Simulation summary

amorphous InGaZnO4 of low density (5.53 g/cm³), O atom (bonded to 1 Ga and 2 Zn; to 1 Ga and 3 Zn without the defect; 2.57 Å from the defect) at an O vacancy (charge +2; the missing O was bonded to 2 In and 1 Ga; nearest metals In at 2.5 Å, Ga at 3.0 Å, In at 3.0 Å, Zn at 3.1 Å and In at 3.3 Å) | LAK on r²SCAN geometries (remark: such values missed their lab check; a learned potential made the glass) | oxygen-17 quadrupolar coupling C_Q: 4.79 MHz
amorphous SiO₂ surface with an OH density of 4.1 nm⁻², PH3 adsorbed, 1.45 nm² cell, gas at 10 Pa | transition-state theory on HSE06-D3(BJ)//r²SCAN+rVV10 (remark: not checked against measurements; one patch of a glass that a learned potential made; the slab has a lower form) | log10 of the fractional coverage of physisorbed or chemisorbed intact molecules in equilibrium with the gas at 250 °C, not counting reactions: -5.9